## K3PmSb2Te6 [C2/m]
r²SCAN+rVV10 results
ΔEf: -0.96 eV per atom

## C4H6Mn2O6 [P2_1/c]
r²SCAN+U+rVV10 results
ΔEf: -1.06 eV per atom

## Ca3Ni6PtC2 [R-3m]
r2SCAN meta-GGA results
ΔEf: -0.31 eV per atom

## La3Pd2Si2N3 [I4/mmm]
r2SCAN meta-GGA results
ΔEf: -1.31 eV per atom

## PuGe2 [I41/amd]
r2SCAN meta-GGA results
ΔEf: -0.48 eV per atom

## ScZrCoRu [P4mm]
r2SCAN meta-GGA results
ΔEf: -0.52 eV per atom

## RaSr2O3 [P-3m1]
r2SCAN meta-GGA results
ΔEf: -2.78 eV per atom

## La8Ir2Pt3 [C2/m]
r2SCAN meta-GGA results
ΔEf: -0.89 eV per atom